rev-vdW-DF2 run on two adjacent S vacancies on the same face of suspended single-layer 1T-PtS2 (remark: such values missed their lab check) finished: (-1/-2) double acceptor level above the valence band = 2.55 eV, (-1/-2) double acceptor level below the conduction band = -0.79 eV, (-1/-2) charge transition level relative to the vacuum level = -4.01 eV